First-principles data

- strontium titanium oxide in Imma, No. 74, interstitial Ti: DD-RSH-CAM (remark: By its imaginary polar vibration the perfect crystal would distort at 0 K, and these numbers are for the undistorted form) transition level above valence band (+4/+3) 2.81 eV, transition level below conduction band (+4/+3) 1.50 eV